First-principles data

Crystal & Space group & Case & Functional & Theoretical E_gap [eV] \\
\hline
(10-10)-oriented Ca5ZnPb3 surface & P63/mcm & 8.1 Å thick film & vdW-DF3-opt1 & 0.0 \\
CsNaPo & P4/nmm & - & r2SCAN & 1.9 \\